DFT results

Within r2SCAN+U, Li2Mn3P9O28 (P-1) is found to have a largest atom-resolved magnetic moment of 3.32 Bohr magnetons, a magnetization of 0.00 T and a FM stabilisation energy against the most favourable competing order of -2 meV per magnetic atom. Within r2SCANh, Ba3ZnO4 (Pnma) is found to have a calculated Eg of 4.3 eV. Within AMSET without the carriers' screening of phonons (r2SCAN's bands fitted to HSE06's, with spin-orbit coupling), SbSiTe₃ (#148) is found to have a thermoelectric power from AMSET for 10¹⁹ electrons/cm³ at 600 K of -194 μV/K and a polar optical phonon scattering rate of electrons in the pure crystal at 600 K of 60.4 per ps. Within DFT-r2SCAN, Ti3Ni4Al2 (P-3m1) is found to have a room-temperature resistivity of 125 μΩ-cm. The (100) face of Ag₂SiSeS₂ (#36) was studied in r2SCAN+rVV10, where its valence band maximum below the vacuum level equals 5.9 eV. Within DFT-r2SCAN, the V-Mo-Al compound V₆Mo₅Al (#71) is found to have an average volume per atom of 14 Å3/atom. Within r2SCAN+rVV10, KSc(SO₄)₂ (#12) is found to have a formation energy from the elements of -2.3 eV atom⁻¹. The (131) face of tungsten molybdenum boride WMoB (#69) was studied in DFT-r2SCAN, where its surface energy γ equals 3.3 J/m².